Computed values

rev-vdW-DF2 run on CH2CHCC* dissociation to CHCHCC* + H* at the (321) surface of molybdenum (remark: this method missed its lab check) finished: activation barrier from the adsorbed reactant = 0.55 eV
optB88-vdW//rev-vdW-DF2 run on surface reaction cyclo[CH(O)CHCHCHCHCHCHCH](ads) → cyclo[C(O)CHCHCHCHCHCHCH](ads) + H(ads) on Cu(111) (remark: the same calculation in rev-vdW-DF2 missed its lab check) finished: activation barrier from the adsorbed reactant = 0.70 eV